DFT results

At the rev-vdW-DF2 level, AlH3(N(CH3)3) adsorbed on Al-terminated Al3Ta(110) precovered with 3.6 N(CH3)2 per nm² (cell cross-section 1.4 nm^2) (remark: an adsorbed state may be short-lived) shows a q_ads (Bader) of 0.00 e, a ΔΦ (after minus before adsorption) of -0.16 eV and a highest harmonic wavenumber of the adsorbate of 3048 cm^-1.
According to r2SCAN+rVV10, TaCl5 adsorbed on a free sheet of graphene (coverage 0.77 per nm², intact) has an adsorbate net charge from Bader analysis of -0.03 e and a change in surface work function due to the adsorbate of 0.19 eV.